Compound  Case  Functional  Remark  Result
neutral Cr atom interacting with a neutral Fe atom in vacuum  lowest electronic state found, head-on collision, by centre-of-mass energy  scalar-relativistic r2SCAN  not checked against measurements  distance of closest approach at 1000 eV 0.510 Å; distance of closest approach at 3000 eV 0.3499 Å
pristine TiN (100) facet  Cl atom (in Cl3Si; bonded to Si) of reacted SiCl4 (split into Cl3Si (on Ti) and Cl (on Ti)), coverage 0.86 per nm²  PBEsol ΔSCF on r2SCAN+rVV10 geometries  its lab check passed, but had no case like this; other products may be lower; a charge-transfer final state, so the main line may lie higher  binding energy of the Cl 2p3/2 photoemission line (zero at the Fermi level, calibrated using one measured line) 199.64 eV